DFT results

- chalcopyrite MgSnP2, temperature: 900, carriers: electrons, doping: 19: r2SCAN meta-GGA ratio of the best axis's peak power factor with electrons at 900 K by AMSET to the worst axis's at that doping 1.7, peak figure of merit with electrons at 900 K for an assumed lattice 1.28, electrons' deformation potential 4.1 eV, electronic permittivity, as AMSET was given it 8.1, static permittivity, as AMSET was given it 10.6, polar phonon's effective energy 44 meV
- rhombohedral lead tin oxide (PbSnO3) in R-3, temperature: 900, carriers: electrons, doping: 19: r2SCAN meta-GGA ratio of the best axis's peak power factor with electrons at 900 K by AMSET to the worst axis's at that doping 1.1, peak figure of merit with electrons at 900 K for an assumed lattice 0.50, electrons' deformation potential 2.1 eV, electronic permittivity, as AMSET was given it 4.5
- MgZn4Te5 in P3m1: AMSET without the carriers' screening of phonons (r2SCAN's bands fitted to HSE06's, with spin-orbit coupling) ratio of the best axis's peak power factor with electrons at 900 K by AMSET to the worst axis's at that doping 40.4, peak power factor with electrons at 900 K by AMSET along the best axis 21.2 μW/(cm K²), conductivity with 10¹⁹ electrons per cm³ at 900 K by AMSET 104 S/cm, mobility with 10¹⁹ electrons per cm³ at 900 K by AMSET 65 cm²/(V s)
- chalcopyrite CuAlS2 in I-42d, temperature: 900, carriers: electrons, doping: 19: r2SCAN meta-GGA ratio of the best axis's peak power factor with electrons at 900 K by AMSET to the worst axis's at that doping 1.1, peak figure of merit with electrons at 900 K for an assumed lattice 1.15, electrons' deformation potential 3.6 eV, electronic permittivity, as AMSET was given it 6.0, static permittivity, as AMSET was given it 7.9, polar phonon's effective energy 54 meV